DFT results

## zinc-blende AlP in F-43m, B on P's site
DFT-r2SCAN results
distance from the B atom to its nearest neighbour, Al (charge -1): 2.11 Å
displacement of the B atom from the lattice site (charge -1): 0.07 Å